Computed values

Q: What does DD-PBE0 on HSE06 geometries give for a fluorine-for-oxygen substitution next to a calcium-for-yttrium substitution (FO–CaY) in cubic yttrium oxide (charge -1, spin 1/2, on the Y site with 6 O at a mean 2.28 Å, about C1 symmetry, nucleus: Y with 5 O at 2.23 to 2.35 Å and 1 F at 2.34 Å, with the most spin) (remark: hardly checked against measurements for such a metal; the orbital term is left out, and may be large; the isotropic part lacks core polarization)?
A: The isotropic part of the ⁸⁹Y hyperfine tensor is -35.9 MHz and the ⁸⁹Y dipolar hyperfine coupling constant T (A∥ = A$_{iso}$ + 2T) is -3.47 MHz.

Task: estimate the PBEsol on HSE06 geometries result for an yttrium-for-zirconium substitution next to a magnesium-for-zirconium substitution (YZr–MgZr) in monoclinic zirconia (charge 0, spin 1/2, about C1 symmetry, nucleus: Zr with 7 O at 2.11 to 2.28 Å, 3.12 Å from the atom with the most spin).
Answer: quadrupole interaction constant eQV_zz/h for zirconium-91 -37.6 MHz and spin density integrated over the atom's Voronoi cell -0.005 electrons

Q: What does RPBE give for diffusion of chlorine atoms along the Σ9 coincidence-site-lattice symmetric tilt boundary (114)[1-10] in fcc copper (remark: the same calculation in r2SCAN missed its lab check; may depend on the cell's width)?
A: The activation energy for migration of the Cl interstitial or interstitialcy along [22-1] is 1.49 eV.

Task: estimate the HSE06 hybrid DFT result for an oxygen interstitial next to a hafnium-for-silicon substitution (O$_\text{i}$–Hf$_\text{Si}$) in α-quartz silica (ground-state structure at each charge state q) (remark: not checked against measurements).
Answer: acceptor level (0/-) above E$_{v}$ 3.53 eV, pressure coefficient of the (0/-1) transition level relative to the valence band maximum 14 meV/GPa and d(E$_{C}$ − E$_{T}$)/dp, 0/-1 level 91 meV/GPa

Task: estimate the r2SCAN meta-GGA result for a Zn atom (bonded to 4 O; 3.93 Å from the defect) at an O vacancy (charge +2; the missing O was bonded to 2 In and 2 Zn; nearest metals Zn at 2.1 Å, In at 2.3 Å, In at 2.3 Å, Zn at 2.4 Å and Zn at 3.5 Å) in amorphous InGaZnO_x (In/Ga/Zn molar ratio 2/1/3) (remark: such values missed their lab check; a learned potential made the glass; the sign means little, as η is near 1).
Answer: ⁶⁷Zn quadrupolar coupling constant C_Q -16.5 MHz and EFG asymmetry parameter η 0.99

Q: What does HSE06 hybrid DFT give for a calcium-for-gallium substitution next to an aluminum-for-gallium substitution (CaGa–AlGa) in beta-gallium oxide (charge +1, spin 1, on the Ga site with 6 O at a mean 2.00 Å and the Ga site with 6 O at a mean 2.00 Å, about C1 symmetry, nucleus: Ga with 6 O at 1.93 to 2.07 Å, 2.07 Å from the atom with the most spin)?
A: The C$_{Q}$(⁶⁹Ga) is 15.7 MHz, the EFG asymmetry parameter η is 0.52, the spin density integrated over the atom's Voronoi cell is -0.005 electrons, the s-orbital spin population in the atom's PAW sphere is -0.003 electrons and the integrated p spin density inside the atomic PAW sphere is -0.005 electrons.

Q: What does LC-ωPBE-D3(BJ)/SMD//B3LYP-D4 with no outer waters give for C$_{5}$H$_{7}$O$_{2}$⁻ binding to [V(H$_{2}$O)$_{6}$]³⁺ in water to give [V(C$_{5}$H$_{7}$O$_{2}$)(H$_{2}$O)$_{4}$]²⁺ with release of 2 H$_{2}$O (ligand, in any protonation state: acetylacetonate) (remark: the same calculation in ωB97M-V/SMD missed its lab check; the method's mean absolute error on like measurements is 10.4 log units)?
A: The log10 of the stability constant at 25 °C is 27.0.

Task: estimate the rev-vdW-DF2 result for RuCl3 adsorbed on Ru/Si-terminated CsCl-type RuSi(110) precovered with 14.4 Si per nm² (surface cell area 0.97 nm²) (remark: this method missed its lab check on clean surfaces; the surface itself rearranges; the layer rearranges into a higher form than its reference, and a lower one may exist; an adsorbed state may be short-lived).
Answer: E$_{ad}$ (negative = bound) -5.36 eV and adsorption energy penalty vs. the clean surface (positive = weaker binding) -0.99 eV

Q: What does RPBE ΔSCF on r2SCAN+rVV10 geometries give for a Cl atom (bonded to 3 W of the surface) of the adsorbed product of the step MoO2Cl2 → MoO2Cl* + Cl* on W(110)-(2×1)-O (θ = 1/2, 3-fold hollow sites) (areal coverage of 0.88 per square nanometer) (remark: its lab check passed, but had no case like this; the product may have lower forms)?
A: The Cl 2p3/2 binding energy (referenced to the Fermi level, calibrated to one measured line) is 199.24 eV.

Q: What does HSE06 hybrid DFT give for the C vacancy (V_C) near the SiO$_{2}$/4H-SiC(1-100) interface (in 4H-SiC, 3.7 Å from interface 1, site coordinated by 4 Si) (remark: one site in one model; this method missed its lab check)?
A: The vertical +2-to-+1 level measured from the valence band maximum of 4H-SiC is 1.82 eV, the reorganisation energy released in charge state +1 after vertical charge transition from +2 is 0.49 eV, the vertical +1-to-+2 level measured from the valence band maximum of 4H-SiC is 0.81 eV, the reorganisation energy released in charge state +2 after vertical charge transition from +1 is 0.52 eV and the offset ΔQ of the potential energy minima in the configuration coordinate diagram, +2/+1 is 1.6 amu^½ Å.

Q: What does r2SCAN meta-GGA give for a V_O–F complex near the Al$_{2}$SiO$_{5}$/GaN(0001) interface (0.8 Å into amorphous Al$_{2}$SiO$_{5}$ from interface 1 (Ga face, (0001), of GaN)) (remark: one site in one model; a lower structure may be missing; not checked against measurements)?
A: The F binding energy (positive if bound) relative to interstitial F 2.7 Å into amorphous Al$_{2}$SiO$_{5}$, Fermi level at the VBM of GaN is 1.93 eV and the F binding energy, E$_{F}$ at the center of the GaN band gap, reference interstitial F 2.7 Å into amorphous Al$_{2}$SiO$_{5}$, positive when bound is 1.93 eV.

Q: What does r2SCAN meta-GGA give for decohesion between adjacent (100) planes in MgAl$_{2}$O$_{4}$ (magnesium aluminate) (space group Fd-3m, No. 227) (spinel structure, O/Mg-terminated cut between atomic layers 0.90 Å apart)?
A: The cleavage stress σ at an opening of 0.15 Å (unrelaxed) is 21.6 GPa, the cleavage stress σ at an opening of 0.3 Å (unrelaxed) is 30.6 GPa, the cleavage stress σ at an opening of 0.45 Å (unrelaxed) is 33.1 GPa, the cleavage stress σ at an opening of 0.6 Å (unrelaxed) is 32.4 GPa, the cleavage stress σ at an opening of 0.8 Å (unrelaxed) is 29.2 GPa and the cleavage stress σ at an opening of 1.05 Å (unrelaxed) is 24.7 GPa.

Task: estimate the PBEsol ΔSCF on r2SCAN+rVV10 geometries result for a C atom (bonded to H, 2 C and Hf, and to Ru of the surface) of intact adsorbed HfCp2Cl2 on bare Ru(0001) slab (areal coverage of 0.99 per square nanometer) (remark: not checked against measurements; partly dissociated, with a bond stretched by over 18%).
Answer: core-level C 1s binding-energy shift (relative to C bonded to H, 2 C and Hf in gaseous HfCp2Cl2, after adding the adsorbate-free surface's work function) -0.95 eV

Task: estimate the r2SCAN on HSE06 geometries result for the oxygen vacancy next to a silicon antisite on the hafnium site (VO–SiHf) in hafnon (hafnium silicate) (charge +1, spin 1/2, about Cs symmetry, nucleus: O with 1 Si at 1.59 Å and 1 Hf at 2.00 Å, 3.51 Å from the atom with the most spin, mean of 2 alike) (remark: this charge is never the stable one).
Answer: ¹⁷O nuclear quadrupole coupling e²Qq/h -3.10 MHz and spin density integrated over the atom's Voronoi cell 0.018 electrons

Task: estimate the DLPNO-CCSD(T)/CBS//B3LYP-D4 plus ωB97M-V/SMD solvation with no outer waters result for Pt(NO$_{3}$)(H$_{2}$O)$_{3}$+ + NO$_{3}$- = Pt(NO$_{3}$)$_{2}$(H$_{2}$O)$_{2}$ + H$_{2}$O (aqueous) (ligand, in any protonation state: nitrate) (remark: the same calculation in ωB97M-V/SMD missed its lab check; the method's mean absolute error on like measurements is 9.5 log units).
Answer: log10 of the stability constant at 25 °C 3.8

Task: estimate the r2SCAN ΔSCF on r2SCAN+rVV10 geometries result for a surface Si atom (bonded to 3 Si, and to Ga of the adsorbate; 1.1 Å below the adsorbate-free surface's top heavy atom) beside reacted GaMe3 (split into C2H6Ga (on Si) and CH3 (on Si)) on clean silicon (111) surface with its 2×2 adatom–rest-atom reconstruction (areal coverage of 0.65 per square nanometer) (remark: its lab check passed, but had no case like this; the real surface's full reconstruction is left out; other products may be lower).
Answer: Si 2p3/2 core-level binding energy (CLBE, from the surface's pre-adsorption vacuum level, aligned to one measured peak) 103.89 eV, Si 2p3/2 BE shift from the substrate signal -0.18 eV, initial-state component of the Si 2p3/2 binding energy shift with respect to the substrate line -0.29 eV and Si 2p3/2 XPS shift due to final-state effects, measured from the substrate's own peak 0.11 eV

Task: estimate the HSE06 hybrid DFT result for an O vacancy near the interface of amorphous Al2O3 on ZnO(11-20) (1.7 Å into the amorphous Al2O3 from interface 1, at a site bonded to 3 Al) (remark: one site in one model; one charge is only metastable; a nearby site is lower; a lower state of another sort isn't counted; a lower structure may be missing; this method missed its lab check; includes rebonding).
Answer: offset ΔQ of the potential energy minima in the configuration coordinate diagram, +2/0 14.5 amu^½ Å

Task: estimate the RPBE ΔSCF on r2SCAN+rVV10 geometries result for a Ru atom (in C8H10O2Ru; bonded to 6 C, and to 3 Ta of the surface) of the adsorbed product of the step Ru(dmbd)(CO)3 → Ru(dmbd)(CO)2* + CO* (dmbd = 2,3-dimethylbutadiene) on bare Ta(110) slab (areal coverage of 0.81 per square nanometer) (remark: not checked against measurements; the product may have lower forms; less sure for a transition metal in a compound).
Answer: core-level Ru 3d5/2 binding-energy shift (relative to Ru bonded to 7 C in gaseous Ru(dmbd)(CO)3, after adding the adsorbate-free surface's work function) -2.51 eV

Task: estimate the r2SCAN meta-GGA result for In migration by the vacancy mechanism in Ni3Si (space group Pm-3m) (starting from In on Ni's site and a vacancy of Ni, whose lowest pair has In moved to Si's site).
Answer: q$_{Bader}$(In) at the transition state 0.50 e, local magnetic moment on In in the transition state 0 μB, relaxation volume ΔV$_{rel}$ at the transition state 9.2 Å³, nearest indium-nickel distance at the transition state 2.48 Å and nearest indium-silicon distance at the transition state 2.68 Å

Q: What does PBEsol on r2SCAN geometries give for a hafnium-for-zirconium substitution (HfZr) in ZrB$_{2}$ (zirconium diboride) (space group P6/mmm, No. 191) (remark: not checked against measurements; may not be converged with the cell's size)?
A: The solution energy of Hf relative to bulk Hf and bulk Zr is 0.01 eV.

Q: What does HSE06 hybrid DFT give for a nitrogen-for-oxygen substitution next to a nitrogen-for-oxygen substitution (NO–NO) in tetragonal germanium dioxide (charge -1, spin 1/2, about C1 symmetry, nucleus: Ge with 5 O at 1.87 to 1.93 Å and 1 N at 1.90 Å, 1.9 Å from the atom with the most spin)?
A: The C$_{Q}$(⁷³Ge) is 33.4 MHz, the EFG asymmetry parameter η is 0.57, the spin density integrated over the atom's Voronoi cell is -0.005 electrons, the s-orbital spin population in the atom's PAW sphere is -0.006 electrons, the integrated p spin density inside the atomic PAW sphere is -0.009 electrons and the d-orbital spin population in the atom's PAW sphere is 0.002 electrons.

Q: What does PBEsol on r2SCAN+rVV10 geometries give for BaTiO$_{3}$ perovskite with 2 N on O sites and 1 oxygen vacancy per 8 f.u. (lowest-energy configuration found, zero stress, space group P1, pseudocubic axes with a ≤ b ≤ c) (remark: this method missed its lab check)?
A: The electronic dielectric constant along a is 6.24, the high-frequency relative permittivity ε$_{∞}$ in the b direction is 6.16 and the high-frequency dielectric constant along c is 5.95.

Task: estimate the r2SCAN+rVV10 result for one Ar atom in GeSe in the amorphous state (at one cell's bottleneck, in a ring of 10 Ge and 6 Se atoms, centred 2.32 Å from the nearest atom of the undisturbed glass, closest contact Ar to Se 2.97 Å) (remark: not checked against measurements; a learned potential made the glass; the top is approximate, as no saddle converged).
Answer: gas permeation barrier, taken as the maximum insertion energy along the easiest path through the glass with respect to the free gas 1.01 eV, diffusion activation energy E$_{D}$ (maximum along the most favourable pathway through the glass, measured from the most stable site) 1.26 eV and zero-point vibrational energy correction to the permeation barrier height 0.02 eV

Task: estimate the r2SCAN molecular dynamics result for one impact of a neutral 25 eV Ar atom on adsorbate-free amorphous Al$_{2}$O$_{3}$ (impinging along the normal, 0.1 Å off the middle of the widest gap between top atoms, lateral distances 0.60 Å to O sitting 1.6 Å below the top and 1.78 Å to Al sitting 1.7 Å below the top, 0 K slab) (remark: not checked against measurements; the total energy wasn't well conserved; one trajectory, not a mean; a learned potential made the glass).
Answer: kinetic energy of the scattered Ar 3.07 eV and retained energy fraction of reflected Ar 12.3 %

Q: What does r2SCAN+rVV10 give for C (carbon) (space group P6$_{3}$/mmc, No. 194) (graphite-type structure, (10-10)[-12-10] shear, all other stress components relaxed) (remark: not checked against measurements; approximate; only a few wavevectors were tested)?
A: The true stress at the onset of the first instability (elastic) is 4.50 GPa and the engineering shear strain at which the crystal first becomes unstable is 0.98 %.

Task: estimate the RPBE on rescaled r2SCAN geometries result for an unsupported (110) film with a thickness of 1.14 nm, made of WSi$_{2}$ (tungsten disilicide) (space group I4/mmm, No. 139) (5 atomic planes, ordered array of 5.6 H adatoms per nm² on the upper surface) (remark: not checked against measurements).
Answer: [E(slab + n H) − E(slab) − (n/2) E(H$_{2}$)]/n without ZPE -0.39 eV

Task: estimate the r2SCAN+rVV10 result for the band of the antisymmetric C-H stretch of CH3 bonded to Si (4 modes per cell) at the reacting site after the step SiMe3* → SiMe2* + Me* (earlier: SiMe3(NMe2) dissociates at its bond to NMe2) on bare Al(111) (1.1 nm² cell) (remark: such values missed their lab check in r2SCAN+rVV10; the product may have lower forms).
Answer: harmonic vibrational frequency (intensity-weighted average) 3079 cm-1, Morse-corrected vibrational frequency 2948 cm-1 and vibrational wavenumber in the harmonic approximation with hydrogen exchanged for deuterium 2278 cm-1

Q: What does r2SCAN meta-GGA give for an O atom (bonded to 2 In and 1 Ga; 3.71 Å from the defect) at interstitial H (charge +1; as a hydroxyl; nearest metals In at 2.5 Å, In at 2.7 Å, Ga at 2.7 Å, In at 2.7 Å and In at 2.9 Å) in amorphous In-Ga mixed oxide with a molar In-to-Ga ratio of 2:1 (remark: not checked against measurements; a learned potential made the glass; without the cell's charged background, about 0.2 eV higher per unit of positive charge; with the core hole its sign may differ)?
A: The initial-state ΔBE(O 1s) vs. the O mean in the defect-free film is -0.40 eV and the initial-state ΔBE(O 1s) vs. the same atom without the defect is 0.08 eV.

Q: What does HSE06 hybrid DFT give for substitutional nitrogen (N_O) near the interface in an amorphous Al$_{2}$O$_{3}$-on-InGaZnO$_{4}$ stack, both layers amorphous (at a depth of 1.4 Å in amorphous Al$_{2}$O$_{3}$ from interface 2, 3-fold coordinated by Al) (remark: one site in one model)?
A: The total spin magnetisation in charge state +1 is 0.00 μB, the nearest-neighbor distance of the N atom, to O, charge state +1 is 1.611 Å and the atomic charge of N in the intrinsic atomic orbital basis, charge state +1 is -0.65 e.

Q: What does detailed balance with unit sticking on rev-vdW-DF2 give for AlH2(iPr-amd) adsorbed on Al-terminated NiAl(100) (iPr-amd: N,N'-diisopropylacetamidinate) (remark: this method missed its lab check on binding energies; some starts fell apart, so it may be short-lived)?
A: The log10 k$_{des}$ (s⁻¹) at 200 °C is -11.4, the log10 k$_{des}$ (s⁻¹) at 300 °C is -5.7 and the log10 k$_{des}$ (s⁻¹) at 400 °C is -1.8.

Task: estimate the GGA-PBEsol result for Zn 6-atom cluster supported on TiN(111) with a complete F layer occupying the next layer of N sites (most stable configuration found, no reaction with the surface) (remark: the same calculation in r2SCAN+rVV10 missed its lab check; a larger cell may hold a lower, longer shape; an idealized termination).
Answer: energy released per atom when isolated adatoms aggregate into the cluster (positive if exothermic) 0.38 eV, detachment energy of one atom to an isolated adatom 0.43 eV, formation energy per atom relative to the bulk metal 1.18 eV, binding energy per atom relative to free atoms (positive = bound) 0.40 eV, energy cost of dividing into two surface-bound clusters with 4 and 2 atoms 0.63 eV and energy cost of dividing into two surface-bound clusters with 3 and 3 atoms 1.15 eV

Q: What does RPBE//r2SCAN+rVV10 give for the reaction MoOCl4 → MoOCl3* + Cl* (dissociative adsorption) on clean platinum (111) surface (surface supercell of 1.07 nm²) (remark: r2SCAN+rVV10 missed its lab check on barriers; a barrierless path may exist; a higher saddle may lie on the way; its electronic state is in doubt; the path was followed in a higher electronic state; the saddle covers only a later part of the step)?
A: The energy barrier measured from the start of the path is -0.01 eV, the TS energy vs. separated reactants is -0.18 eV and the overall energy barrier (largest rise from any state to a later one) is 0.22 eV.